{"compound": "the gas-phase reaction SiH2Br2 → SiHBr2 + H", "method": "a collision-limit estimate on ωB97M(2)//PBE0-D3(BJ)", "remark": "not checked against measurements", "maximum possible log10 k∞ at 200 °C, k∞ in s⁻¹": -24.6, "maximum possible log10 k∞ at 300 °C, k∞ in s⁻¹": -17.3, "maximum possible log10 k∞ at 400 °C, k∞ in s⁻¹": -12.1}
{"compound": "gas-phase reaction [Ir(CO)4]2 → 2 Ir(CO)4", "method": "a collision-limit estimate on ωB97M(2)//PBE0-D3(BJ)", "remark": "not checked against measurements; the dimer is a loose pair", "maximum possible log10 k∞ at 200 °C, k∞ in s⁻¹": -4.8, "maximum possible log10 k∞ at 300 °C, k∞ in s⁻¹": -0.4, "maximum possible log10 k∞ at 400 °C, k∞ in s⁻¹": 2.6}
{"compound": "gas-phase reaction Zr(OMe)3(OEt) → Zr(OMe)2(OEt) + OMe", "method": "a collision-limit estimate on r2SCAN-D4//PBE0-D3(BJ)", "remark": "not checked against measurements", "maximum possible log10 k∞ at 200 °C, k∞ in s⁻¹": -29.1, "maximum possible log10 k∞ at 300 °C, k∞ in s⁻¹": -20.5, "maximum possible log10 k∞ at 400 °C, k∞ in s⁻¹": -14.4}
{"compound": "gas-phase reaction BCpMe2 → BCpMe + Me", "method": "a collision-limit estimate on ωB97M-V//PBE0-D3(BJ)", "remark": "not checked against measurements", "maximum possible log10 k∞ at 200 °C, k∞ in s⁻¹": -25.9, "maximum possible log10 k∞ at 300 °C, k∞ in s⁻¹": -18.1, "maximum possible log10 k∞ at 400 °C, k∞ in s⁻¹": -12.7}
{"compound": "gas-phase reaction [Ca(OtBu)2]2 → 2 Ca(OtBu)2", "method": "a collision-limit estimate on r2SCAN-D4//PBE0-D3(BJ)", "remark": "not checked against measurements", "maximum possible log10 k∞ at 200 °C, k∞ in s⁻¹": -7.0, "maximum possible log10 k∞ at 300 °C, k∞ in s⁻¹": -1.9, "maximum possible log10 k∞ at 400 °C, k∞ in s⁻¹": 1.6}
{"compound": "gas-phase reaction Ti(NMe2)3(StBu) → Ti(NMe2)3 + StBu", "method": "a collision-limit estimate on CCSD(T)//PBE0-D3(BJ)", "remark": "not checked against measurements", "maximum possible log10 k∞ at 200 °C, k∞ in s⁻¹": -18.8, "maximum possible log10 k∞ at 300 °C, k∞ in s⁻¹": -12.0, "maximum possible log10 k∞ at 400 °C, k∞ in s⁻¹": -7.3}
{"compound": "gas-phase reaction TiMe(OMe)3 → Ti(OMe)3 + Me", "method": "a collision-limit estimate on CCSD(T)//PBE0-D3(BJ)", "remark": "not checked against measurements", "maximum possible log10 k∞ at 200 °C, k∞ in s⁻¹": -6.8, "maximum possible log10 k∞ at 300 °C, k∞ in s⁻¹": -2.1, "maximum possible log10 k∞ at 400 °C, k∞ in s⁻¹": 1.2}
{"compound": "gas-phase reaction In(OMe)3 → In(OMe)2 + OMe", "method": "a collision-limit estimate on ωB97M-V//PBE0-D3(BJ)", "remark": "not checked against measurements", "maximum possible log10 k∞ at 200 °C, k∞ in s⁻¹": -11.5, "maximum possible log10 k∞ at 300 °C, k∞ in s⁻¹": -6.2, "maximum possible log10 k∞ at 400 °C, k∞ in s⁻¹": -2.5}
{"compound": "gas-phase reaction HfCp2Br2 → HfCp2Br + Br", "method": "a collision-limit estimate on ωB97M-V//PBE0-D3(BJ)", "remark": "not checked against measurements", "maximum possible log10 k∞ at 200 °C, k∞ in s⁻¹": -24.1, "maximum possible log10 k∞ at 300 °C, k∞ in s⁻¹": -16.9, "maximum possible log10 k∞ at 400 °C, k∞ in s⁻¹": -11.9}
{"compound": "gas-phase reaction La(hfac)3 → La(hfac)2 + hfac", "system": "hfac: hexafluoroacetylacetonato", "method": "a collision-limit estimate on r2SCAN-D4//PBE0-D3(BJ)", "remark": "not checked against measurements", "maximum possible log10 k∞ at 200 °C, k∞ in s⁻¹": -26.6, "maximum possible log10 k∞ at 300 °C, k∞ in s⁻¹": -18.2, "maximum possible log10 k∞ at 400 °C, k∞ in s⁻¹": -12.3}
{"compound": "gas-phase reaction SiH2(NEt2)2 → SiH2(NEt2) + NEt2", "method": "a collision-limit estimate on r2SCAN-D4//PBE0-D3(BJ)", "remark": "not checked against measurements", "maximum possible log10 k∞ at 200 °C, k∞ in s⁻¹": -17.5, "maximum possible log10 k∞ at 300 °C, k∞ in s⁻¹": -10.8, "maximum possible log10 k∞ at 400 °C, k∞ in s⁻¹": -6.1}
{"compound": "gas-phase reaction ScCp2Et → ScCp2 + Et", "method": "a collision-limit estimate on PBE0-D3(BJ)", "remark": "not checked against measurements", "maximum possible log10 k∞ at 200 °C, k∞ in s⁻¹": -5.3, "maximum possible log10 k∞ at 300 °C, k∞ in s⁻¹": -0.9, "maximum possible log10 k∞ at 400 °C, k∞ in s⁻¹": 2.2}
{"compound": "gas-phase reaction BF3(thf) → BF3 + THF", "system": "thf: tetrahydrofuran", "method": "a collision-limit estimate on PBE0-D3(BJ)", "remark": "not checked against measurements; at the collision or kT/h limit", "maximum possible log10 k∞ at 400 °C, k∞ in s⁻¹": 13.1}
{"compound": "the gas-phase reaction Nb(NtBu)F3 → Nb(NtBu)F2 + F", "method": "a collision-limit estimate on r2SCAN-D4//PBE0-D3(BJ)", "remark": "not checked against measurements", "maximum possible log10 k∞ at 200 °C, k∞ in s⁻¹": -48.8, "maximum possible log10 k∞ at 300 °C, k∞ in s⁻¹": -37.2, "maximum possible log10 k∞ at 400 °C, k∞ in s⁻¹": -29.0}
{"compound": "gas-phase reaction BiMe → Bi + Me", "method": "a collision-limit estimate on PBE0-D3(BJ)", "remark": "not checked against measurements", "maximum possible log10 k∞ at 200 °C, k∞ in s⁻¹": -2.9, "maximum possible log10 k∞ at 300 °C, k∞ in s⁻¹": 0.3, "maximum possible log10 k∞ at 400 °C, k∞ in s⁻¹": 2.6}
{"compound": "gas-phase reaction AlCl3(NCMe) → AlCl3 + MeCN", "system": "NCMe: acetonitrile", "method": "a collision-limit estimate on ωB97M(2)//PBE0-D3(BJ)", "remark": "not checked against measurements", "maximum possible log10 k∞ at 200 °C, k∞ in s⁻¹": 4.5, "maximum possible log10 k∞ at 300 °C, k∞ in s⁻¹": 6.8, "maximum possible log10 k∞ at 400 °C, k∞ in s⁻¹": 8.4}